First-principles data

[r2SCAN+SOC] CaSn₂O₅ (P1̄), hole-type charge carriers: Seebeck coefficient (1e+18 cm⁻³ doping, 900 K) = 845 μV/K, Seebeck coefficient (1e+19 cm⁻³ doping, 900 K) = 646 μV/K, Seebeck coefficient (1e+20 cm⁻³ doping, 900 K) = 448 μV/K, Seebeck coefficient (1e+21 cm⁻³ doping, 900 K) = 250 μV/K
[r2SCAN+SOC] BaZr(PO4)2 (P-3m1), holes (remark: The holes are so heavy that they may hop rather than move in bands, which the calculation assumes): highest power factor normalised by the relaxation time at 300 K = 17 ×10¹⁰ W/(m K² s), highest power factor normalised by the relaxation time at 600 K = 21 ×10¹⁰ W/(m K² s), highest power factor normalised by the relaxation time at 900 K = 25 ×10¹⁰ W/(m K² s)
[DFT-r2SCAN] indium titanate (Pnma): ω_max = 909 1/cm, maximum longitudinal phonon frequency at the Gamma point = 847 1/cm, mean vibrational frequency = 349 1/cm, θD (from mean phonon frequency) = 669 K, maximum phonon gap = 0 1/cm, zero-point vibrational energy = 64.9 meV/atom
[DFT-r2SCAN] SrAl₂TeO₆ (C2/c), absolute temperature 300 K: median mean free path of heat carriers = 37 nm, median group velocity of heat-carrying phonons = 3.0 km/s, median relaxation time τ of the heat carriers = 13 ps
[HSE06+SOC] Ba₂WO₅ (Pnma), n-type carriers: Seebeck coefficient (1e+18 cm⁻³ doping, 600 K) = -714 μV/K, Seebeck coefficient (1e+19 cm⁻³ doping, 600 K) = -516 μV/K, Seebeck coefficient (1e+20 cm⁻³ doping, 600 K) = -317 μV/K, Seebeck coefficient (1e+21 cm⁻³ doping, 600 K) = -113 μV/K
[r2SCAN+rVV10] BiGaAlSe₄ (P4/nnc), absolute temperature 600 K: frequency below which phonons contribute 50% of κL in 100 nm grains = 36 1/cm, frequency below which phonons contribute 90% of κL in 100 nm grains = 154 1/cm
[HSE06+SOC] Hg₄Te₂SeS (I4̄2m): intrinsic carrier concentration ni at T = 300 K = 1.1e+18 cm⁻³, intrinsic carrier concentration ni at T = 600 K = 4.3e+18 cm⁻³, intrinsic carrier concentration ni at T = 900 K = 9.8e+18 cm⁻³
[DFT-r2SCAN] lithium indium diphosphate (P2₁) (remark: signs depend on the cell's orientation): EO coefficient r52 = -0.09 pm/V, EO coefficient r41 = 0.01 pm/V
[DFT-r2SCAN] potassium hexafluoropalladate(IV) (P3̄m1): ω_max = 634 1/cm, maximum longitudinal phonon frequency at the Gamma point = 634 1/cm, mean vibrational frequency = 257 1/cm, θD (from mean phonon frequency) = 493 K, maximum phonon gap = 229 1/cm, zero-point vibrational energy = 47.8 meV/atom
[HSE06+SOC] ordered Mg₀.₂₅Hg₀.₇₅Se (I4̄2m), hole-type charge carriers: Seebeck coefficient (1e+18 cm⁻³ doping, 600 K) = 605 μV/K, Seebeck coefficient (1e+19 cm⁻³ doping, 600 K) = 411 μV/K, Seebeck coefficient (1e+20 cm⁻³ doping, 600 K) = 224 μV/K, Seebeck coefficient (1e+21 cm⁻³ doping, 600 K) = 92 μV/K
[DFT-r2SCAN] MnV4Se8 (F-43m), at 300 K: frequency below which phonons contribute 50% of κL in 100 nm grains = 50 1/cm, frequency below which phonons contribute 90% of κL in 100 nm grains = 94 1/cm
[DFT-r2SCAN] Nb2Se (C2/m), at 300 K: median group velocity vg of the heat carriers in the most thermally resistive direction = 1.7 km/s, median τph (heat carriers, lowest-κ direction) = 15 ps
[DFT-HSE06] indium tantalate (I4₁md): electronic part of the relative permittivity (εel) = 4.34, refraction index = 2.08, birefringence δ = 0.078, reflectivity below the band gap = 0.123, electronic polarizability αe = 9.29 Å³ per formula unit
[r2SCAN+rVV10] Sr₃AsN (Pnma), absolute temperature 300 K: 100 × F_cubic/F_harmonic at classical thermal displacements = 18, four-phonon scattering as a percentage of all scattering of heat-carrying phonons = 11, off-diagonal contribution to lattice thermal conductivity in percent = 19
[r2SCAN+SOC] SnSi2O6 (C2/c), holes: Seebeck coefficient (1e+18 cm⁻³ doping, 900 K) = 839 μV/K, Seebeck coefficient (1e+19 cm⁻³ doping, 900 K) = 641 μV/K, Seebeck coefficient (1e+20 cm⁻³ doping, 900 K) = 442 μV/K, Seebeck coefficient (1e+21 cm⁻³ doping, 900 K) = 243 μV/K
[DFT-r2SCAN] FeTeS (Pmn2₁): vibrational free energy at 50 K = 43 meV/atom, vibrational free energy at 100 K = 41 meV/atom, vibrational free energy at 200 K = 29 meV/atom, vibrational free energy at 298 K = 8 meV/atom, vibrational free energy at 600 K = -100 meV/atom, vibrational free energy at 1000 K = -300 meV/atom
[DFT-r2SCAN] CuBSe₂ (Pna2₁) (remark: signs depend on the cell's orientation): d15 coefficient = -0.9 pC/N, d24 coefficient = -1.6 pC/N, d31 coefficient = -0.2 pC/N, d32 coefficient = -0.5 pC/N, d33 coefficient = 1.1 pC/N
[r2SCAN+U] MgNiTi₂O₆ (R3), absolute temperature 600 K: 100 × F_cubic/F_harmonic at classical thermal displacements = 20, four-phonon scattering as a percentage of all scattering of heat-carrying phonons = 8, off-diagonal contribution to lattice thermal conductivity in percent = 16
[r2SCAN+rVV10 and r2SCAN] ordered Mg₀.₅Cd₀.₅Te (Amm2): mean energy of the longitudinal polar phonons = 21 meV
[DFT-HSE06] SrLaMgRuO₆ (Pc): electronic part of the relative permittivity (εel) = 4.87, refraction index = 2.21, birefringence δ = 0.023, reflectivity below the band gap = 0.141, electronic polarizability αe = 16.5 Å³ per formula unit
[DFT-r2SCAN] Dy(SeO3)Cl (Pnma), at 300 K: lattice thermal conductivity along the a axis = 1.1 W/(m·K), phonon thermal conductivity along b = 3.5 W/(m·K), lattice thermal conductivity κl in the c direction = 1.9 W/(m·K)
[DFT-r2SCAN] Cu₂ZnSiSe₃S (Cm), absolute temperature 600 K: frequency below which phonons contribute 50% of κL in 100 nm grains = 41 1/cm, frequency below which phonons contribute 90% of κL in 100 nm grains = 83 1/cm
[r2SCAN+SOC] NdTeCl (P4/nmm), hole-type charge carriers (remark: The undoped crystal's own electrons and holes change the coefficient by 10 μV/K or more up to 10¹⁸ per cm³ at 600 K and up to 10¹⁹ at 900 K, and the second set's often at heavier doping and lower temperature too. Those values hang on the gap, and on giving electrons and holes the same relaxation time. r2SCAN usually makes a gap too narrow. In the DFT code and without spin-orbit coupling, HSE06 gives these bands a gap of 1.00 eV): Seebeck coefficient (1e+18 cm⁻³ doping, 900 K) = 15 μV/K, Seebeck coefficient (1e+19 cm⁻³ doping, 900 K) = 288 μV/K, Seebeck coefficient (1e+20 cm⁻³ doping, 900 K) = 202 μV/K, Seebeck coefficient (1e+21 cm⁻³ doping, 900 K) = 78 μV/K
[DFT-r2SCAN] Cu₃Mo₂O₁₀ (P2₁/c): percent change in lattice parameter a per 1% change in volume = 0.63, per cent change in b-axis length for a unit-cell volume change of 1 per cent = 0.26, Δc/c0 in percent at a ΔV/V0 of 1% = 0.41
[r2SCAN+rVV10] vacancy-ordered double perovskite Cs2SnCl6 (Fm-3m): vibrational free energy at 50 K = 25 meV/atom, vibrational free energy at 100 K = 18 meV/atom, vibrational free energy at 200 K = -8 meV/atom, vibrational free energy at 298 K = -45 meV/atom, vibrational free energy at 600 K = -201 meV/atom, vibrational free energy at 1000 K = -469 meV/atom
[r2SCAN+SOC] PtSiS (Pca21), holes: Seebeck coefficient (1e+18 cm⁻³ doping, 900 K) = 739 μV/K, Seebeck coefficient (1e+19 cm⁻³ doping, 900 K) = 542 μV/K, Seebeck coefficient (1e+20 cm⁻³ doping, 900 K) = 346 μV/K, Seebeck coefficient (1e+21 cm⁻³ doping, 900 K) = 164 μV/K
[DFT-r2SCAN] SnSiP3 (Pnma): √⟨u_a²⟩ of P at 298 K = 0.093 angstrom, square root of the b-axis mean-square displacement of P at 298 K = 0.086 angstrom, rms vibrational amplitude of phosphorus in the c direction at 298 K = 0.094 angstrom
[DFT-r2SCAN] ZnZrNb₂O₈ (P2): ω_max = 851 1/cm, maximum longitudinal phonon frequency at the Gamma point = 840 1/cm, mean vibrational frequency = 362 1/cm, θD (from mean phonon frequency) = 695 K, maximum phonon gap = 0 1/cm, zero-point vibrational energy = 67.3 meV/atom
[r2SCAN+U] CaNiH₃BP₂O₁₀ (C2/c) (remark: has imaginary modes): largest imaginary phonon frequency = -548 1/cm, ω_max = 3693 1/cm, maximum longitudinal phonon frequency at the Gamma point = 3693 1/cm
[HSE06+SOC] Ba2CaWO6 (Fm-3m), electrons: Seebeck coefficient (1e+18 cm⁻³ doping, 300 K) = -597 μV/K, Seebeck coefficient (1e+19 cm⁻³ doping, 300 K) = -400 μV/K, Seebeck coefficient (1e+20 cm⁻³ doping, 300 K) = -209 μV/K, Seebeck coefficient (1e+21 cm⁻³ doping, 300 K) = -70 μV/K
[DFT-r2SCAN] copper indium sulfide (Pna2₁): computed nonpolar reference bandgap = 0.24 eV
[DFT-r2SCAN] Zr₂InC MAX phase: ħω_p,a = 4.5 eV, plasma frequency ωp along c = 1.8 eV